Simulation summary

(1 2 2) intermetallic Hf4TaNbAl2 surface (Amm2) by r2SCAN meta-GGA => surface energy 2.0 J/m²
NiFeF4 (Cmmm) by r2SCAN+U => enthalpy of formation -2.4 eV/atom
CdHgAsBr (P2/m) by r2SCAN+rVV10 => energy of the next band above the CBM at the same k-point, relative to the CBM 1.08 eV, minimum VB1–VB2 splitting over states near the VBM 0.80 eV, smallest principal effective mass of holes 0.19 m_e, hole effective mass in the heaviest direction 1.83 m_e, absolute VBM offset between spin channels 0.00 eV, energy separation to the next band at the valence band maximum 1.02 eV
LiAl4 (Cmmm) by r2SCAN meta-GGA => volume per atom 16 Å³ per atom